First-principles data

r2SCAN+rVV10 gives La2Ni2O5 in P4_2/m, no. 84 an electron effective mass of 2.12 m0.
LDA+U gives Ba2UCoO6 in Fm-3m, no. 225 a maximum spin magnetic moment on a single atom of 2.266 Bohr magnetons.
BEEF-vdW gives a neutral O interstitial defect in TaAu2Cu in P4/mmm, no. 123 (supercell size: 32 atoms, reference: pure elements) (remark: doubtful: it includes the strain energy of another functional's geometry) an E_f of -1.38 eV.
DFT (PBEsol) gives the (0001) surface of Nb2W3Mo4 in P-3m1 (16.6 Å film) a surface energy σ of 3.61 J/m2.